Within BEEF-vdW, Sc<sub>3</sub>Rh<sub>2</sub>Ag (P4/mmm, No. 123) (remark: doubtful: it includes the strain energy of another functional's geometry) is found to have an E<sub>form</sub> of -0.76 eV atom⁻¹.